r2SCAN+rVV10 run on Pt/Pt(1 ML)/W(110) with the overlayer pseudomorphic, single adatom (remark: this method missed its lab check on metal adatoms; the added element's arrangement is assumed) finished: energy of adsorption from the free atom (negative for stable adsorption) = -4.870 eV
RPBE run on one Cu adatom on Cu(111) with substitutional Cr at x = 0.25 in the first atomic layer (remark: the same calculation in r2SCAN+rVV10 missed its lab check on metal adatoms; the added element's arrangement is assumed) finished: energy of adsorption from the free atom (negative for stable adsorption) = -2.427 eV